Calculated properties

- AlBNAs (P-6m2, no. 187): optB88-vdW (remark: doubtful: it includes the strain energy of another functional's geometry) ΔEf -0.30 eV per atom
- Fe2Pt3 (R-3m, no. 166), FM: rev-vdW-DF2 (remark: doubtful) ΔEf -0.04 eV per atom
- NbMoSe2S2 (P-6m2, no. 187): LDA ΔEf -0.97 eV per atom
- Pt2Ni2GeSi3 (Pm, no. 6): PW91 (remark: doubtful: it includes the strain energy of another functional's geometry) ΔEf -0.50 eV per atom